r2SCAN+rVV10 gives t-HfO2 (space group P42/nmc) co-doped with 6.25% La and 6.25% Al on cation sites plus 3.12% compensating V_O per O site (stress-free, one quasi-random Hf28La2Al2O62 cell) (remark: the tetragonal cell is distorted, and is tetragonal only on average) an effective coordination number of lanthanum of 7.6, a mean bond length at La sites of 2.469 Å, an effective coordination number of hafnium of 6.6, a mean bond length at Hf sites of 2.128 Å, an effective coordination number of aluminum of 4.0 and a mean bond length at Al sites of 1.799 Å.